{"formula": "hexagonal lanthanum aluminum silicide (LaAl3Si2)", "sg": "P6/mmm, no. 191", "xc": "r2SCAN", "average Bader charge of La [e]": 1.37, "average Bader charge of Al [e]": 1.07, "average Bader charge of Si [e]": -2.28}
{"formula": "monoclinic potassium beryllium americium fluoride (KBeAmF6)", "sg": "P2_1/m, no. 11", "xc": "r2SCAN shifted to the HSE06 gap", "direct absorption onset at α = 1 μm⁻¹ [eV]": 7.13, "computed onset energy in excess of the band gap E_g [eV]": 3.30, "direct absorption onset at α = 10 μm⁻¹ [eV]": 7.66, "direct absorption coefficient at 589 nm [per μm]": 0.00, "photovoltaic efficiency limit of a 0.5 μm film from direct optical transitions [%]": 0.0}
{"formula": "V5Fe", "sg": "Cmmm", "xc": "r2SCAN", "absorption cross section per particle volume (C_abs/V) for a small sphere immersed in water, 400 to 700 nm [μm²/μm³]": 11, "absorption cross section per particle volume (C_abs/V) for a small sphere immersed in water, 700 to 1350 nm [μm²/μm³]": 3.3}
{"formula": "tetragonal intermetallic Mg2PdAg", "sg": "P4/mmm, no. 123", "xc": "r2SCAN", "real part of the dielectric constant at a wavelength of 633 nm": -12, "Im(ε) at 633 nm": 4.1}